Computed values

ordered In0.5Ga0.5Se in Pm was studied in PBE+D3(BJ), where its hole effective mass mh* harmonically averaged over directions equals 0.146 m_0, its shear modulus (VRH average) equals 17.07 GPa, its aggregate Young's modulus Y (VRH) equals 42.75 GPa, its maximum zone-centre vibrational frequency of the computational cell equals 261.2 cm-1 and its formation energy referenced to the R3m phases of InSe and GaSe equals 12.09 meV atom⁻¹.